{"compound": "NiSi2", "space_group": "Fm-3m", "system": "Ge on Ni's site", "method": "r²SCAN + defect scattering theory", "remark": "not checked against measurements; the real crystal may never be dilute in its defects", "Δρ_0/c in the dilute limit [μΩ cm per at.%]": 14.4}
{"compound": "amorphous HfSiO4", "system": "reaction Si-O + H2 → Si-H + H-O of one molecule with one Si-O bond, at one 1.59 Å bond picked for a low transition state, with the attacked Si bonded to 4 O, and the leaving O to 1 Si and 1 Hf at an angle of 103° to the bond, with the molecule beside it, before it reacts", "method": "r²SCAN+rVV10", "remark": "a learned potential made the glass", "QTAIM charge of the attacked Si center [e]": 3.23, "Bader charge on the leaving O atom [e]": -1.46, "Bader charge q of the attacking H from the incoming molecule [e]": -0.01, "Bader effective charge of the H atom that undergoes transfer [e]": 0.02}
{"compound": "pristine surface of amorphous InGaZnO4", "system": "intact adsorbed SiCl4, adsorbate coverage of 0.86 per nm²", "method": "r²SCAN on r²SCAN+rVV10 geometries", "remark": "one small patch, and a learned potential made the glass; at best metastable, as a reacted form is lower", "vacuum level with the adsorbate relative to that of the adsorbate-free surface [eV]": 0.38}
{"compound": "outward hopping of atomic S at the Ir(111) facet", "system": "S coverage 1.7 nm⁻², lowest-energy subsurface site (depth ≤ 2.15 Å) → lowest-energy adsorption site", "method": "rev-vdW-DF2", "remark": "not checked against measurements; metastable, as a structure with a displaced host atom lies lower", "E_a (overall, without ZPE) [eV]": 0.03, "ZPE correction to E_a [eV]": -0.03, "pre-exponential factor at 300 °C [s⁻¹]": 7.7e+12}
{"compound": "Si(111), each top Si atom capped by one H, after adsorption of 5.2 HCl nm⁻²", "system": "1.15 nm² slab cell", "method": "HSE06//r²SCAN+rVV10", "remark": "a rebuilt layer, which a real surface needn't reach; r2SCAN+rVV10 missed its lab check on level shifts", "HOMO level of the slab relative to vacuum [eV]": -5.90, "LUMO energy of the slab with respect to the vacuum level [eV]": -4.03}
{"compound": "H-transfer step from adsorbed C2H6 to the Ru(0001) surface, C2H6* → C2H5* + H*", "method": "optB88-vdW//rev-vdW-DF2", "remark": "the same calculation in rev-vdW-DF2 missed its lab check", "barrier height from the adsorbed reactant to the transition state [eV]": 0.70, "apparent activation energy relative to the gas-phase reactant [eV]": 0.38}
{"compound": "substitutional silver on an titanium site in a-TiSi", "system": "site-averaged", "method": "PBEsol on r²SCAN geometries", "remark": "not checked against measurements; a learned potential made the glass", "ΔE_sub, reference: bulk Ag, bulk Ti [eV]": 1.76}
{"compound": "layer of adsorbed CH3 on Si-terminated hexagonal MoSi2(10-11)", "system": "slab cell with a surface area of 1.07 nm²", "method": "optB88-vdW//rev-vdW-DF2", "remark": "not checked against measurements; the surface itself rearranges", "mean energy of adsorption per adsorbed species at 8.4 nm⁻² (more negative = stronger binding, zero = unbound) [eV]": -2.21, "mean energy of adsorption per adsorbed species at 9.4 nm⁻² (more negative = stronger binding, zero = unbound) [eV]": -2.11, "mean energy of adsorption per adsorbed species at 11.2 nm⁻² (more negative = stronger binding, zero = unbound) [eV]": -1.91}
{"compound": "CO on the clean bixbyite Y2O3(111) surface", "system": "not dissociated, surface concentration 0.52E14 cm-2", "method": "r²SCAN+rVV10", "shortest bond length between an C atom of the adsorbate and an Y atom of the surface [Å]": 2.68, "largest change in carbon-oxygen bond length on adsorption [Å]": 0.003}
{"compound": "zinc-blende GaAs", "space_group": "F-43m", "system": "interstitial N", "method": "DFT-HSE06", "remark": "a lower state may be missing; spin-orbit coupling matters here, and is left out; a charge may not be stable; this method missed its lab check", "trap level E_t − E_v (+1/0) [eV]": 0.09, "donor ionization energy (+1/0) [eV]": 1.26}
{"compound": "gas-phase ion-pair formation e⁻ + Cu(acac)(NCMe) → Cu(NCMe)⁺ + acac⁻ + e⁻", "system": "NCMe: acetonitrile, acac: acetylacetonato", "method": "r²SCAN-D4//ωB97X-D3(BJ)", "remark": "not checked against measurements", "thermochemical threshold at 0 K [eV]": 7.43}
{"compound": "pristine tungsten (100) surface", "system": "one impact of a neutral 15 eV He atom, incidence along the surface normal, impact parameter 0.46 Å with respect to first-layer W and 1.80 Å with respect to W at 1.5 Å depth, surface temperature 0 K, depth counted downward from the top host atom", "method": "r²SCAN molecular dynamics", "remark": "one trajectory, not a mean", "potential energy change at 0.5 fs [eV]": 0.02, "potential energy change at 2.9 fs [eV]": 0.09, "potential energy change at 5.3 fs [eV]": 0.24, "potential energy change at 7.8 fs [eV]": 1.43, "potential energy change at 10.5 fs [eV]": 12.79, "potential energy change at 11.9 fs [eV]": 7.87}
{"compound": "gas-phase dissociative ionization e⁻ + Se(SMe)2 → Se(SMe)⁺ + SMe + 2 e⁻", "method": "ωB97M-V//ωB97X-D3(BJ)", "remark": "not checked against measurements", "thermochemical threshold at 0 K [eV]": 10.60}
{"compound": "a Si dangling bond (backed by two Si and one O) near the interface of HfO2/SiO2 on Si(001)", "system": "0.5 Å into the Si from interface 4, the lower (001) face of Si against SiO2, total charge 0, reaction: Si-F → bare Si + F in a nearby bond", "method": "RPBE + transition-state theory with a kT/h prefactor", "remark": "one path at one site in one model; the bonds that change differ from those named; not checked against measurements", "log10 of the forward rate per second (at 125 °C)": -19.2, "log10 of the forward rate per second (at 400 °C)": -5.9, "log10 of the reverse rate per second (at 125 °C)": 6.8, "log10 of the reverse rate per second (at 400 °C)": 9.6}
{"compound": "free-standing rock-salt (Fm-3m) MgO(110) slab with 10 cation layers", "system": "2×2 cell, with 2 × (O replaced by 2 F) on each face per 50 Å² cell", "method": "r²SCAN+rVV10", "remark": "not checked against measurements", "mean effective coordination number CN_eff for cation plane 1 from the top surface and its counterpart from the bottom surface": 4.3, "mean effective coordination number CN_eff for cation plane 2 from the top surface and its counterpart from the bottom surface": 5.9, "mean effective coordination number CN_eff for cation plane 3 from the top surface and its counterpart from the bottom surface": 5.9, "mean effective coordination number CN_eff for cation plane 4 from the top surface and its counterpart from the bottom surface": 6.0, "mean effective coordination number CN_eff for cation plane 5 from the top surface and its counterpart from the bottom surface": 6.0}
{"compound": "dried non-crystalline SiO2 featuring exposed, strained Si sites and free OH groups at an areal density of 1.4 nm⁻²", "system": "reaction [C2H6N]* + MoCl5 → Cl* + [C2H6N]MoCl4 at a full inhibitor layer of (dimethylamino)trimethylsilane (bound by SiMe3(NMe2) → SiC3H9* + C2H6N*; 0.7 per nm²), cell footprint 1.45 nm², gas pressure set to 10 Pa", "method": "transition-state theory on optB88-vdW//r²SCAN+rVV10", "remark": "not checked against measurements; one patch of a glass that a learned potential made; the slab has a lower form; with estimated vibrations", "lg(r_net / s⁻¹) per site, competing pathways excluded, T = 250 °C": -7.6, "lg(r_net / s⁻¹) per site, competing pathways excluded, T = 400 °C": -6.1, "lg(r_net / s⁻¹) per site, competing pathways excluded, T = 550 °C": -5.2}